## Ga$_4$As$_3$P (space group No. 215), gap: own, wavelength: 589, thickness: 500
PBE with spin-orbit coupling, by independent particles and with the shift to r²SCAN's gap, at long wavelengths results
independent-particle refractive index with SOC in the long-wavelength limit: 3.41
zero-frequency IPA birefringence including spin–orbit interaction: 0.000